Calculations on Pnnm PtGe2(110) on F-43m InP(110) with r2SCAN+rVV10 yield a closest atomic contact across the interface of 2.32 Å and an interface dipole Δ of -0.14 eV.

With DFT (r2SCAN), we obtain for the AlGaSb₂(110)–Ru interface a specific interface energy γi of 0.95 J/m2.